LaAu2GaGe (P4/nmm); r2SCAN; mean Bader basin volume (La): 22.3 Å³; mean Bader basin volume (Au): 24.1 Å³; mean Bader basin volume (Ga): 15.8 Å³; mean Bader basin volume (Ge): 17.8 Å³